Compound & Space group & System & Functional & Remark & ²⁹Si A-tensor principal component of least magnitude [MHz] & Intermediate-magnitude principal value of the ²⁹Si hyperfine tensor [MHz] & Largest-magnitude principal value of the ²⁹Si hyperfine tensor [MHz] \\
\hline
3C-SiC & #216 & Al replacing Si next to B replacing C (AlSi–BC), 3C polytype, charge -1, spin 1/2, about C3v symmetry, nucleus: Si with 3 C at 1.89 to 1.91 Å and 1 B at 1.91 Å, 1.91 Å from the atom with the most spin, mean of 3 alike & hybrid DFT (HSE06) & the isotropic part lacks core polarization & 16.3 & 20.4 & 22.8 \\
sinoite (Si$_{2}$N$_{2}$O) & - & Al replacing Si next to B replacing Si (AlSi–BSi), charge +1, spin 3/2, about C1 symmetry, nucleus: Si with 1 O at 1.61 Å and 3 N at 1.69 to 1.78 Å, 1.78 Å from the atom with the most spin & hybrid DFT (HSE06) & the isotropic part lacks core polarization & 9.58 & 9.82 & 10.1 \\
h-BN & - & Si replacing B next to a N vacancy (SiB–VN), at the measured lattice, charge +1, spin 1/2, about C2 symmetry, nucleus: Si with 2 N at 1.71 Å, part of the defect, 2.21 Å from the atom with the most spin & hybrid DFT (HSE06) & the isotropic part lacks core polarization & 89.4 & 153 & 161 \\
diamond cubic Si & - & substitutional Au dopant next to a substitutional S dopant (AuSi–SSi), charge 0, spin 1/2, about Cs symmetry, nucleus: Si with 3 Si at 2.32 to 2.34 Å and 1 Au at 2.35 Å, 2.35 Å from the atom with the most spin & hybrid DFT (HSE06) & the isotropic part lacks core polarization & 22.3 & 23.0 & 24.6 \\
ZrSiO4 & I41/amd & F on O's site next to N on O's site, charge -1, spin 1/2, about Cs symmetry, nucleus: Si with 4 O at 1.61 to 1.63 Å, 3.67 Å from the atom with the most spin, mean of 2 alike & hybrid DFT (HSE06) & this charge is never the stable one; the isotropic part lacks core polarization & 0.03 & 0.79 & -1.40 \\
β-Si3N4 & P63/m & B on Si's site next to Mg on Si's site, charge 0, spin 1/2, about C1 symmetry, nucleus: Si with 4 N at 1.70 to 1.92 Å, 2.72 Å from the atom with the most spin & hybrid DFT (HSE06) & the isotropic part lacks core polarization & -38.0 & -38.5 & -51.2 \\